At the r2SCAN+U level, monoclinic Hg2Ni3O8 (space group C2/m) shows a volume of 11.1 Å³/atom.
At the r²SCAN level, orthorhombic Ti3V5Co8Cu3Si8(130) (space group Pmm2) (non-spin-polarized) (remark: may be polar) shows a surface energy of 2.62 J/m2.
According to r2SCAN+rVV10, tetragonal K3Mg2F7 (space group I4/mmm) has a density of 3.04 g/cm³, an energy above competing phases of 0 meV/atom and a cohesive energy of 4.57 eV/atom.
According to r2SCAN+D4, rhombohedral As2Se3 (space group R3c) has a calculated band gap of 1.47 eV. As measured, As2Se3 (amorphous) has an optical gap of 1.76 eV (Tauc plot).